Calculated properties

normal spinel magnesium aluminium oxide, fluorine at an interstitial site (Fᵢ); DD-RSH-CAM (remark: a lower state may be missing; the guest may have taken a host atom's site; a further charge may be stable; this method missed its lab check); q_max (stable charge states): 1 e
cubic diamond (carbon), fluorine at an interstitial site (Fᵢ); HSE (remark: a lower state may be missing; this method missed its lab check); q_max (stable charge states): 1 e; lowest stable charge state q: -1 e
cubic boron monoarsenide (F-43m, no. 216), nickel dopant on a boron site (Ni_B); r2SCAN with HSE06 band edges (remark: this method missed its lab check); q_max (stable charge states): 1 e
alpha-trisilicon tetranitride, phosphorus at an interstitial site (Pᵢ); DD-RSH-CAM (remark: a lower state may be missing; a further charge may be stable; this method missed its lab check); q_max (stable charge states): 3 e